DFT results

We ran rev-vdW-DF2 on the reaction Ru(CH2C(CH)CH2)(C6H6)* → Ru(C6H6)* + CH2C(CH)CH2* on Ru(0001) (remark: this method puts whole depositions too far uphill) and found that its reaction energy (each species adsorbed separately) is 0.04 eV.

We ran r2SCAN+rVV10 on the reaction [C5H4N]* + HfI4 → I* + [C5H4N]HfI3* at a full inhibitor layer of pyridine (bound by pyridine → C5H4N* + ½ H2; 4.7 per nm²), less one molecule per cell, on clean Cu(111) surface (in-plane cell area 1.48 nm²) (remark: not checked against measurements; a product has no bond to the surface, and might desorb) and found that its reaction energy (from the separated reactants to the adsorbed products) is -1.81 eV.

We ran optB88-vdW//r2SCAN+rVV10 on the reaction [C2H3O2]* + Hf(NMe2)4 → NMe2* + [C2H3O2]Hf(NMe2)3 (Hf(NMe2)4 = tetrakis(dimethylamido)hafnium) at a full inhibitor layer of acetic acid (bound by AcOH + OH* → C2H3O2* + H2O; 0.7 per nm²) on amorphous SiO2 with a methylated surface, used as a model of SiOCH, having 2.8 Si-CH3 and 1.4 OH per square nanometer (in-plane cell area 1.45 nm²) (remark: not checked against measurements; one patch of a glass that a learned potential made; the slab may have a lower form) and found that its reaction energy (from the separated reactants to the separated products) is -0.80 eV.

When the NH3 + O → NH2 + OH reaction with all species adsorbed on Al/Sc-terminated Al3Sc(111) is calculated with RPBE//rev-vdW-DF2 (remark: not checked against measurements), the reaction energy (each species adsorbed separately) is 0.80 eV.